According to PET-OMat-S (machine-learned potential), a neutral Mn vacancy (site 3 of 3) in CsMnCl3 [R3m] (30-atom cell, from the pure elements) has an E_f of 2.35 eV. According to TPSS, the (010) surface of Al4AsSb3 [Cm] (6.4 Å film) has an EA of 5.00 eV. According to HSE06, a freestanding sheet of Cr1 P1 Se4 [C2/m] (2 layers) has a magnetic moment per atom of 0.50 Bohr magnetons per atom. According to r2SCAN+D3(BJ), Al1 In5 N2 Sb4 [Pm] (remark: doubtful: it includes the strain energy of another functional's geometry) has a ΔHf of 0.00 eV per atom. According to r2SCAN, La on the Ce site in Ce1 Co2 Si2 [I4/mmm] (1 in 5) has an average DOS within approximately ±0.4 eV of the Fermi level of 1.002 states/eV per atom. According to LDA, a neutral W vacancy (site 1 of 2) in W3MoS8 [P-6m2] (48-atom cell, from the pure elements) (remark: doubtful: it includes the strain energy of another functional's geometry) has an E_f of 6.65 eV. At the LDA level, the (110) surface of CoPd2Ni [Pmmm] (8.5 Å film) (remark: doubtful: it includes the strain energy of another functional's geometry) shows a surface energy of 2.10 J m-2. According to HSE06, a slab model of the (11-20) surface of As1 Ga2 N1 (about 7 Å thick (on the ordered crystal's own axes), with P for the outermost As) has a computed band gap of 1.35 eV. According to r2SCAN+rVV10, a freestanding sheet of Hf2 S1 Se2 Te1 [Pm] (4 layers) (remark: doubtful) has a VBM depth below vacuum of 5.06 eV. At the MACE-MPA-0+D3(BJ) (machine-learned potential) level, O substituting for N (site 4 of 6) in GaAlN2 [Cm] (1 in 18) shows a ΔE_sub of -1.99 eV. According to PBE, C4 Ca3 Cd1 O12 [P-1] has a ΔHf of -2.06 eV per atom. At the HSE06 level, Si2 Sn1 (11-20) [P3m1] (8.3 Å film, hydrogen-capped) shows a VBM depth below vacuum of 5.07 eV. At the r2SCAN level, Br2 Cl1 P1 Sc2 [Pmmm] (remark: doubtful: it includes the strain energy of another functional's geometry) shows a ΔHf of -1.65 eV per atom. According to PBEsol, AlB2-type TiB2 (11-20) [P6/mmm] (10.6 Å film) has a mean nearest-neighbour distance of 1.929 angstrom, a slab thickness between the outermost nuclei of 9.074 angstrom and a minimum distance between any two atoms of 1.687 angstrom. According to LDA, the (010) surface of Sc2InAlN4 [C2/m] (7.9 Å film) (remark: doubtful: it includes the strain energy of another functional's geometry) has a surface energy of 2.59 J m-2. At the PBEsol level, Bi substituting for Te (2-fold site) in CdHg2Te3 [C2] (16.7% Bi) shows a cell parameter a of 7.763 angstrom, a lattice constant b of 4.413 angstrom, a cell length c of 10.33 angstrom, a mean dopant-site bond length (CN = 2) of 2.844 angstrom and a change in average atomic volume of -1.401 %.